First-principles data

At the r2SCAN level, a neutral Bi-on-vanadium antisite defect in alpha-VBiPbO5 (32-atom cell, from the pure elements) shows a defect formation energy of 7.79 eV.
At the PBEsol level, NaGeP [No. 186] shows an energy of formation of -0.30 eV per atom.